formula & system & theory & remark & result \\
\hline
a shorted capacitor of polar (Pca21) ZrO2 (001) between Ir(111) electrodes & 8 cation planes thick, fcc Ir strained to fit the film, abrupt single-domain model, polarization counted from cubic fluorite & RPBE on r2SCAN+rVV10 geometries & the same calculation in r2SCAN+rVV10 missed its lab check; the electrode is strained by up to 6.2%; includes any change in the interface's bonding & n-type SBH difference between polarization states (away from minus toward the electrode) -0.01 eV \\
polar Pca2_1 ZrO2(111) slab between the (0001) faces of two ruthenium electrodes shorted together & 6 cation planes thick, hcp Ru strained to fit the film, abrupt single-domain model, polarization counted from cubic fluorite, with 1/2 O added for each outermost cation at its top interface, at the top electrode & r2SCAN+rVV10 & this method missed its lab check; includes any change in the interface's bonding & n-type SBH difference between polarization states (away from minus toward the electrode) -0.10 eV; effective screening length λ_eff -0.013 angstrom \\
Pca2_1 Hf0.5Zr0.5O2(111) ferroelectric capacitor with Rh(111) electrodes under short-circuit boundary conditions & 6 cation planes thick, ordered alloy, fcc Rh strained to fit the film, abrupt single-domain model, polarization counted from cubic fluorite, with 1/2 O added for each outermost cation at its top interface, at the bottom electrode & PBEsol on r2SCAN+rVV10 geometries & the same calculation in r2SCAN+rVV10 missed its lab check; includes any change in the interface's bonding & n-type SBH difference between polarization states (away from minus toward the electrode) -0.03 eV \\
polar Pca2_1 Hf0.5Zr0.5O2(001) slab between the (110) faces of two molybdenum electrodes shorted together & 8 cation planes thick, ordered alloy, bcc Mo strained to fit the film, abrupt single-domain model, polarization counted from cubic fluorite, with 1/6 O removed for each outermost cation at its top interface, at the top electrode & TASK on r2SCAN+rVV10 geometries & the same calculation in r2SCAN+rVV10 missed its lab check; includes any change in the interface's bonding & n-type SBH difference between polarization states (away from minus toward the electrode) 0.01 eV \\
orthorhombic (Pca2_1) Hf0.5Zr0.5O2(001) ferroelectric capacitor with O-terminated RuO2(100) electrodes at zero bias & 8 cation planes thick, ordered alloy, rutile RuO2 strained to fit the film, abrupt single-domain model, polarization counted from cubic fluorite, with 1 O added for each outermost cation at its top interface, at the top electrode & TASK on r2SCAN+rVV10 geometries & the same calculation in r2SCAN+rVV10 missed its lab check; carriers spilled into the film in r2SCAN+rVV10, so barriers and fields reflect a pinned band edge, not the interface; sensitive to spin; includes any change in the interface's bonding & n-type SBH difference between polarization states (away from minus toward the electrode) -1.39 eV \\
polar Pca2_1 Hf0.5Zr0.5O2(001) slab between the (110) faces of two tungsten electrodes shorted together & 8 cation planes thick, ordered alloy, bcc W strained to fit the film, abrupt single-domain model, polarization counted from cubic fluorite, with Ta in place of the metal of the electrode's first plane at its top interface, at the bottom electrode & PBEsol with a finer k-mesh on r2SCAN+rVV10 geometries & the same calculation in r2SCAN+rVV10 missed its lab check; includes any change in the interface's bonding & n-type SBH difference between polarization states (away from minus toward the electrode) -0.48 eV \\
polar Pca2_1 Hf0.5Zr0.5O2(111) slab between the (0001) faces of two ruthenium electrodes shorted together & 6 cation planes thick, ordered alloy, hcp Ru strained to fit the film, abrupt single-domain model, polarization counted from cubic fluorite, with Ge in place of all the outermost cations at its top interface, at the bottom electrode & PBEsol with a finer k-mesh on r2SCAN+rVV10 geometries & the same calculation in r2SCAN+rVV10 missed its lab check; includes any change in the interface's bonding & n-type SBH difference between polarization states (away from minus toward the electrode) -0.19 eV \\
orthorhombic (Pca2_1) HfO2(001) ferroelectric capacitor with Ti-terminated TiN(111) electrodes at zero bias & abrupt monodomain MFM stack, ferroelectric of 8 cation layers, rs-TiN strained to its lattice, P with respect to cubic fluorite & PBEsol with a finer k-mesh on r2SCAN+rVV10 geometries & the same calculation in r2SCAN+rVV10 missed its lab check; includes any change in the interface's bonding & n-type SBH difference between polarization states (away from minus toward the electrode) -0.14 eV \\